{"compound": "surface step Rh(CH2CHCH2)* + O* → Rh(CH2CHCH)* + OH* on the (211) face of rhodium", "method": "harmonic transition-state theory on r2SCAN+rVV10//rev-vdW-DF2", "remark": "the same calculation in rev-vdW-DF2 missed its lab check on barriers; the slab's lower magnetic state isn't used", "log10 k_fwd (s⁻¹ per site, unit coverages) at 200 °C": -0.5, "log10 k_fwd (s⁻¹ per site, unit coverages) at 300 °C": 1.8, "log10 k_fwd (s⁻¹ per site, unit coverages) at 400 °C": 3.4, "log10 of the reverse rate constant in s⁻¹ at 300 °C, per site at unit coverages": 0.0}
{"compound": "surface reaction COOH_ads → CO_ads + OH_ads over Ru(0001)", "method": "harmonic transition-state theory on RPBE//rev-vdW-DF2", "lg(k_fwd/s⁻¹) at 200 °C": 9.4, "lg(k_fwd/s⁻¹) at 300 °C": 10.2, "lg(k_fwd/s⁻¹) at 400 °C": 10.7, "log10 of the reverse rate constant in s⁻¹ at 300 °C, per site at unit coverages": 1.9}
{"compound": "surface decomposition of CH3Cl* to CH3* + Cl* on the Al termination of RuAl(100)", "method": "harmonic transition-state theory on rev-vdW-DF2", "remark": "this method missed its lab check on barriers", "lg(k_fwd/s⁻¹) at 200 °C": 10.3, "lg(k_fwd/s⁻¹) at 300 °C": 10.8, "lg(k_fwd/s⁻¹) at 400 °C": 11.2, "log10 of the reverse rate constant in s⁻¹ at 300 °C, per site at unit coverages": -9.6, "log10 of the reactive sticking coefficient at 300 °C": -0.9}
{"compound": "BHF(a) → BH(a) + F(a) on the Ir(211) facet", "method": "harmonic transition-state theory on r2SCAN+rVV10//rev-vdW-DF2", "remark": "the same calculation in rev-vdW-DF2 missed its lab check on barriers", "lg(k_fwd/s⁻¹) at 200 °C": 3.8, "lg(k_fwd/s⁻¹) at 300 °C": 5.3, "lg(k_fwd/s⁻¹) at 400 °C": 6.3, "log10 of the reverse rate constant in s⁻¹ at 300 °C, per site at unit coverages": 2.3}
{"compound": "elementary step Ta(NH)F5* → Ta(NH)F4* + F* on the N-terminated (10-11) surface of ε-phase TaN", "method": "harmonic transition-state theory on RPBE//rev-vdW-DF2", "remark": "the barrier may be far too high, as the path may not begin at the reactant's lowest pose", "lg(k_fwd/s⁻¹) at 200 °C": 7.3, "lg(k_fwd/s⁻¹) at 300 °C": 8.3, "lg(k_fwd/s⁻¹) at 400 °C": 9.0, "log10 of the reverse rate constant in s⁻¹ at 300 °C, per site at unit coverages": -5.4}
{"compound": "dissociation of adsorbed BBB into adsorbed B2 and B on the Co/Si-terminated CoSi(100) surface", "method": "harmonic transition-state theory on optB88-vdW//rev-vdW-DF2", "remark": "the same calculation in rev-vdW-DF2 missed its lab check on barriers; the surface itself rearranges; an adsorbed atom has sunk below the surface; the saddle has no imaginary mode on a rigid slab", "lg(k_fwd/s⁻¹) at 200 °C": 3.9, "lg(k_fwd/s⁻¹) at 300 °C": 5.5, "lg(k_fwd/s⁻¹) at 400 °C": 6.7}
{"compound": "H2_ad → 2 H_ad on Mo(110) with a preadsorbed O layer of 10.7 atoms nm⁻²", "system": "surface cell area 1.12 nm²", "method": "harmonic transition-state theory on RPBE//rev-vdW-DF2", "remark": "the layer has a lower arrangement that the search missed", "lg(k_fwd/s⁻¹) at 200 °C": 11.7, "lg(k_fwd/s⁻¹) at 300 °C": 11.9, "lg(k_fwd/s⁻¹) at 400 °C": 12.0, "log₁₀ of the reaction probability per gas-surface collision at 300 °C, without blocking by the layer": -3.5}
{"compound": "surface reaction SiFI2* → SiI2* + F* on the Si-terminated IrSi(011) surface (axes b < a < c)", "method": "harmonic transition-state theory on r2SCAN+rVV10//rev-vdW-DF2", "remark": "the same calculation in rev-vdW-DF2 missed its lab check on barriers", "lg(k_fwd/s⁻¹) at 200 °C": 7.7, "lg(k_fwd/s⁻¹) at 300 °C": 8.6, "lg(k_fwd/s⁻¹) at 400 °C": 9.2, "log10 of the reverse rate constant in s⁻¹ at 300 °C, per site at unit coverages": 2.7}
{"compound": "the reaction Mo(NH3)F6* → Mo(NH3)F5* + F* on Mo/N-terminated β-Mo2N(001)", "method": "harmonic transition-state theory on r2SCAN+rVV10//rev-vdW-DF2", "remark": "the same calculation in rev-vdW-DF2 missed its lab check on barriers; may include the slab's own magnetism; the program warned about an electronic state", "lg(k_fwd/s⁻¹) at 200 °C": 11.2, "lg(k_fwd/s⁻¹) at 300 °C": 11.6, "lg(k_fwd/s⁻¹) at 400 °C": 11.9, "log10 of the reverse rate constant in s⁻¹ at 300 °C, per site at unit coverages": 9.6}
{"compound": "reaction SiI2* → SiI* + I* on Si-terminated ZrSi2(021) (axes c < a < b)", "method": "harmonic transition-state theory on RPBE//rev-vdW-DF2", "lg(k_fwd/s⁻¹) at 200 °C": 10.8, "lg(k_fwd/s⁻¹) at 300 °C": 11.1, "lg(k_fwd/s⁻¹) at 400 °C": 11.3, "log10 of the reverse rate constant in s⁻¹ at 300 °C, per site at unit coverages": 1.5, "log10 of the reactive sticking coefficient at 300 °C": 0.0}
{"compound": "the reaction SiH2Cl* → SiHCl* + H* on Si-terminated CoSi2(111)", "method": "harmonic transition-state theory on rev-vdW-DF2", "remark": "this method missed its lab check on barriers", "lg(k_fwd/s⁻¹) at 200 °C": 10.9, "lg(k_fwd/s⁻¹) at 300 °C": 11.2, "lg(k_fwd/s⁻¹) at 400 °C": 11.5, "log10 of the reverse rate constant in s⁻¹ at 300 °C, per site at unit coverages": 8.3}
{"compound": "the reaction CH3CC* → CH2CC* + H* on Si-terminated NbSi2(10-12)", "method": "harmonic transition-state theory on optB88-vdW//rev-vdW-DF2", "remark": "the same calculation in rev-vdW-DF2 missed its lab check on barriers", "lg(k_fwd/s⁻¹) at 200 °C": 1.1, "lg(k_fwd/s⁻¹) at 300 °C": 3.1, "lg(k_fwd/s⁻¹) at 400 °C": 4.6, "log10 of the reverse rate constant in s⁻¹ at 300 °C, per site at unit coverages": 5.4}
{"compound": "reaction MoOCl4* + SiH3* → MoOCl3* + SiH3Cl* on Si-terminated hexagonal MoSi2(10-11)", "method": "harmonic transition-state theory on rev-vdW-DF2", "remark": "this method missed its lab check on barriers; close to its periodic image, so may depend on the cell's size; only an estimate, as no saddle converged; further bonds break past the saddle", "log10 k_fwd (s⁻¹ per site, unit coverages) at 200 °C": -6.0, "log10 k_fwd (s⁻¹ per site, unit coverages) at 300 °C": -2.7, "log10 k_fwd (s⁻¹ per site, unit coverages) at 400 °C": -0.4, "log10 of the reverse rate constant in s⁻¹ at 300 °C, per site at unit coverages": -3.0}
{"compound": "dissociation of adsorbed Al(CH2CHCH2)I into adsorbed Al(CH2CHCH2) and I on the Al/Ir-terminated IrAl(110) surface", "method": "harmonic transition-state theory on rev-vdW-DF2", "remark": "this method missed its lab check on barriers; DFT didn't follow the whole path", "lg(k_fwd/s⁻¹) at 200 °C": 7.3, "lg(k_fwd/s⁻¹) at 300 °C": 8.4, "lg(k_fwd/s⁻¹) at 400 °C": 9.3, "log10 of the reverse rate constant in s⁻¹ at 300 °C, per site at unit coverages": 8.3}
{"compound": "the reaction RuO(OH)* + H* → RuO* + H2O* on Ru/Si-terminated CsCl-type RuSi(110)", "method": "harmonic transition-state theory on optB88-vdW//rev-vdW-DF2", "remark": "the same calculation in rev-vdW-DF2 missed its lab check on barriers; the saddle is only one stage's, and another may be higher; the barrier may be too low, as DFT didn't follow the whole path; DFT didn't follow the whole path", "log10 k_fwd (s⁻¹ per site, unit coverages) at 200 °C": 0.5, "log10 k_fwd (s⁻¹ per site, unit coverages) at 300 °C": 2.8, "log10 k_fwd (s⁻¹ per site, unit coverages) at 400 °C": 4.5, "log10 of the reverse rate constant in s⁻¹ at 300 °C, per site at unit coverages": 6.6}
{"compound": "the reaction CH2C(O)CHC(C)O* → CC(O)CHCO* + CH2* on Co(0001)", "method": "harmonic transition-state theory on optB88-vdW//rev-vdW-DF2", "remark": "the same calculation in rev-vdW-DF2 missed its lab check on barriers", "lg(k_fwd/s⁻¹) at 200 °C": 3.5, "lg(k_fwd/s⁻¹) at 300 °C": 5.2, "lg(k_fwd/s⁻¹) at 400 °C": 6.5, "log10 of the reverse rate constant in s⁻¹ at 300 °C, per site at unit coverages": 9.7}